First-principles data

DFT-r2SCAN gives a Ga atom (bonded to 4 O; 2.54 Å from the defect) at an O vacancy (charge +2; the missing O was bonded to 1 In, 1 Ga and 2 Zn; nearest metals Ga at 2.5 Å, In at 2.6 Å, Zn at 2.6 Å, Zn at 3.4 Å and Ga at 3.5 Å) in amorphous mixed oxide of indium, gallium and zinc in the atomic proportions 1:2:1 (remark: not checked against measurements; a learned potential made the glass; without the cell's charged background, about 0.2 eV higher per unit of positive charge; with the core hole its sign may differ) an initial-state Ga 1s binding-energy shift (relative to its element's mean in the defect-free film) of 0.57 eV and an initial-state Ga 1s binding-energy shift (relative to the same atom without the defect) of 0.66 eV.
r2SCAN+rVV10//rev-vdW-DF2 predicts that SiH3SiH2 adsorbed on Si-terminated tetragonal MoSi2(112) precovered with 5.6 I per nm² (1.24 nm² cell) (remark: the same calculation in rev-vdW-DF2 missed its lab check on clean surfaces; the surface itself rearranges; the layer rearranges into a higher form than its reference, and a lower one may exist; the search may have missed a lower arrangement of the layer) has a formation energy (against SiH4(g) and H2(g)) of -0.26 eV and a change in adsorption energy from the clean surface (positive if weaker) of 0.70 eV.